{"formula": "hexagonal barium titanium trisulfide", "sg": "P6₃/mmc", "case": "at the r2SCAN equilibrium geometry", "xc": "PBEsol", "remark": "its Fermi surface is small, so slight doping could change this greatly; it has a gap, or nearly one, in some functional, so may be no metal", "ρ₀λ product along a (constant mean free path approximation) [×10⁻¹⁶ Ω m²]": 220, "product of bulk resistivity and electron mean free path for current along c, with constant mean free path [×10⁻¹⁶ Ω m²]": 102, "resistivity scaling figure of merit ρλ (constant-λ approximation, from orientation-averaged σ) [×10⁻¹⁶ Ω m²]": 159}
{"formula": "wurtzite gallium mononitride", "case": "Sb_N center, charge +2, spin 1, about C1 symmetry, nucleus: Sb with 4 Ga at 2.44 to 2.55 Å, part of the defect and with the most spin", "xc": "HSE06", "remark": "the ground state is unsure", "f-orbital spin population in the atom's PAW sphere [electrons]": 0.001}
{"formula": "gaseous chlorodimethylaluminium (AlMe2Cl)", "case": "C atom (bonded to 3 H and Al; one of 2 alike), in the isolated-molecule limit", "xc": "r2SCAN ΔSCF on r2SCAN+rVV10 geometries", "remark": "its lab check passed, but lacked some of these elements", "vacuum-referenced C 1s core-level binding energy calibrated against one experimental peak [eV]": 289.91, "EB(C 1s) − EB(C 1s of C bonded to 4 H in gas-phase CH₄) [eV]": -0.93, "initial-state contribution to the carbon 1s chemical shift from carbon with 4 bonded hydrogen neighbours in CH₄ vapour [eV]": -0.04, "final-state relaxation contribution to the C 1s chemical shift from carbon bonded to 4 hydrogen atoms in the free CH₄ molecule [eV]": -0.89}
{"formula": "wz-GaN:Mg,Ti with 25% Mg and 25% Ti as percentages of all cation sites", "case": "stress-free, Ga₂₄Mg₁₂Ti₁₂N₄₈ SQS supercell, one configuration", "xc": "r2SCAN+rVV10", "mean Ga charge state from Bader partitioning, positive for electron loss [e]": 1.65, "mean Mg charge state from Bader partitioning, positive for electron loss [e]": 1.70, "mean Ti charge state from Bader partitioning, positive for electron loss [e]": 2.03, "mean N charge state from Bader partitioning, positive for electron loss [e]": -1.76}